Simulation summary

We ran harmonic transition-state theory on RPBE//rev-vdW-DF2 on the surface reaction O3_ads → O2_ads + O_ads on Ru(10-15) with 8.9 × 10¹⁴ cm⁻² of preadsorbed O (A = 1.35 nm²) (remark: the layer rearranges into a higher form than its reference, and a lower one may exist; the search may have missed a lower arrangement of the layer; the barrier may be far too high, as the top wasn't joined to the reactant; any barrier to entering the layer is left out; no saddle, as the path falls straight to the products) and found that its log10 of the reactive sticking coefficient at 300 °C, neglecting site blocking by the layer is 0.0.

When the elementary step HI_ad → H_ad + I_ad on the Ir(111) surface in the presence of 7.8 coadsorbed CO per nm² (A = 1.03 nm²) is calculated with harmonic transition-state theory on optB88-vdW//rev-vdW-DF2 (remark: the same calculation in rev-vdW-DF2 missed its lab check on clean surfaces' barriers; the layer rearranges into a higher form than its reference, and a lower one may exist; any barrier to entering the layer is left out; the saddle is mainly another motion than the bond's breaking), the log10 of the reactive sticking coefficient at 300 °C, neglecting site blocking by the layer is -0.4.